Computed values

r2SCAN predicts that Ca$_{5}$Sn$_{3}$ (P6$_{3}$/mcm) has a calculated band gap in the presence of spin-orbit coupling of 0.00 eV.